DFT results

Calculations on ordered Si$_{0.25}$Ge$_{0.75}$O$_{2}$ in P$\bar{4}$, no. 81 (ε$_{biax}$ = +2.4% in the (001) plane, all other strains zero) with hybrid DFT (HSE06) yield a theoretical minimum direct energy gap of 6.100 eV, a strain energy E$_{s}$ of 3.326 meV/atom and a mean in-plane stress σ$_{∥}$ (positive = tensile) of 1.363 GPa.